Crystal  Space group  Method  Result
monoclinic K$_3$TiCl$_6$  No. 14  r2SCAN+U+rVV10  hull distance 0.0 meV/atom; ρ 2.36 g/cm³
trigonal RbYMgBr$_6$  No. 163  r2SCAN+rVV10  mean Bader basin volume V$_{Bader}$ of Rb 29.6 Å^3; mean Bader basin volume V$_{Bader}$ of Y 14.7 Å^3; mean Bader basin volume V$_{Bader}$ of Mg 6.0 Å^3; mean Bader basin volume V$_{Bader}$ of Br 42.3 Å^3
La10Ga5Br4  I4/mcm  r2SCAN+rVV10  E$_f$ -1.11 eV atom⁻¹
tetragonal C$_{10}$H$_6$CaN$_4$O$_4$  No. 141  r2SCAN+rVV10 shifted to the HSE06 gap  n$_{⊥c}$ (λ = 589 nm) 1.69; refractive index at 589 nm for light polarized along c 1.85